DFT results

## C6H2CaO4S (Pbcm)
r2SCAN+rVV10 results
electron mass (along a): 2.0 m_e
electron mass (along c): 4.0 m_e
electron mass (along b): 11 m_e

## MnInTiSe₃ (#11)
DFT (r2SCAN) results
electrons per atom (filled shells, Mn 3d): 5.4
band centre from the valence band top (filled shells, Mn 3d): -3.27 eV
electrons per atom (filled shells, In 5s): 1.8
band centre from the valence band top (filled shells, In 5s): -3.79 eV
electrons per atom (filled shells, In 5p): 1.0
electrons per atom (filled shells, Ti 3d): 2.7